First-principles data

tetragonal FeNi₂ (110) in I4/mmm, film thickness 7.0 Å by WC → electron work function 4.50 eV